Task: estimate the RPBE result for the (010) surface plane of strontium iron iridium oxide Sr₂FeIrO₆ [P1̄, #2].
Answer: adsorption energy of O by RPBE 1.287 eV

Q: What does RPBE give for the (111) surface plane of manganese nickel phosphide Mn₃Ni₂₀P₆ [Fm3̄m, #225] (slab: large)?
A: The adsorption energy of O by RPBE is 0.04 eV.

Q: What does RPBE give for the (100) surface plane of strontium osmium oxide Sr₄Os₆O₁₉ [I23, #197]?
A: The adsorption energy of O by RPBE is 0.40 eV, the adsorption energy of Cl by RPBE is -1.12 eV and the adsorption energy of O less that of Cl by RPBE is 1.51 eV.

Task: estimate the RPBE result for Au₅Sn₂ intermetallic [C2/c, #15] (remark: +1.29 eV and +0.93 eV on other faces).
Answer: adsorption energy of O by RPBE 1.14 eV